Calculated properties

## bare Rh(111) surface, Br atom (bonded to Ti, and to 2 Rh of the surface; one of 2 alike) of intact adsorbed TiBr4, coverage 1.01 per nm²
r²SCAN+rVV10 results
remark: partly dissociated, with a bond stretched by over 18%
bond length Br-Ti: 2.69 Å
shortest bond length Br-Rh (to the surface): 2.54 Å
longest bond length Br-Rh (to the surface): 2.75 Å
height above the adsorbate-free surface's top heavy atom: 2.3 Å

## reconstructed clean monoclinic HfO2(001) after replacing O with S at a density of 2.8 per nm², recoil ejection of S from the surface, kick along the outward normal to the S atom, which has 2 S-Hf bonds to the surface and is outermost, 1.06 nm² cell at 0 K, one trajectory after a recoil of 8.662 eV
r²SCAN molecular dynamics results
greatest force pulling the S back: 4.14 eV/Å
rise of the S at the greatest force: 1.16 Å
angle of its flight from the normal (as the S comes clear): 12 degrees
kinetic energy of its lateral motion (as the S comes clear): 0.03 eV
kinetic energy of the slab (as the S comes clear): 0.21 eV
largest displacement in the slab (as the S comes clear): 0.19 Å

## orthorhombic titanium monosilicide (Pnma), Mn on the Ti site, rich limits set by the pure elements or spontaneous vacancies, ignoring other compounds
DFT (r2SCAN) results
remark: not checked against measurements
solution energy (Ti-rich, Mn from bulk Mn): 1.69 eV
solution energy (Si-rich, Mn from bulk Mn): 0.08 eV

## amorphous ternary oxide containing indium and zinc in a mole ratio of 1 to 5, Zn atom (bonded to 4 O; 3.85 Å from the defect) at an O vacancy holding one H (charge +1; as H on metal; the missing O was bonded to 2 In and 2 Zn; nearest metals Zn at 2.0 Å, Zn at 2.0 Å, In at 2.2 Å, In at 2.9 Å and Zn at 3.2 Å)
LAK on r²SCAN geometries results
remark: such values missed their lab check; a learned potential made the glass
quadrupole coupling C_Q of ⁶⁷Zn: 15.9 MHz

## Ge(110):H (one H per top Ge atom) after 8.8 nm⁻² of the H is displaced by Cl, removal of one surface atom as GeCl(g), 1.36 nm² cell
HSE06//r²SCAN+rVV10 results
remark: not checked against measurements; an upper bound; its electronic state is in doubt
removal energy (at the easiest site found, with any ligands taken from the surface): 3.26 eV

## (0001)-oriented α-Al2O3 with a hydroxylated surface (15.3 bridging OH sites/nm²), band of the C-C stretch of CH3 bonded to C (mixed with the C-C stretch of CH2 bonded to C and Si; one mode per cell) at the reacting site after the step O-H* + Si(nPr)Cl3 → O-Si(nPr)Cl2* + HCl, 1.4 nm² cell
DFT (PBEsol) results
remark: such values missed their lab check in r2SCAN+rVV10; the product may have lower forms
harmonic wavenumber: 1033 cm-1

## wurtzite GaN (P63mc), F on N's site next to P on N's site, charge +1, spin 1/2, about C1 symmetry, nucleus: F with 3 Ga at 1.99 to 2.29 Å, part of the defect, 2.53 Å from the atom with the most spin
hybrid DFT (HSE06) results
remark: this charge is never the stable one; in a test radical the isotropic part was over 25% off the all-electron value
isotropic ¹⁹F hyperfine coupling a: 1094 MHz
axial ¹⁹F hyperfine coupling b (A∥ = a + 2b): 102 MHz

## bare Mo(110) surface, C atom (bonded to 3 H and O; one of 4 alike) of intact adsorbed Ti(OMe)4, coverage 0.89 per nm²
RPBE ΔSCF on r²SCAN+rVV10 geometries results
remark: not checked against measurements
core-level C 1s binding-energy shift (relative to C bonded to 3 H and O in gaseous Ti(OMe)4, after adding the adsorbate-free surface's work function): -1.19 eV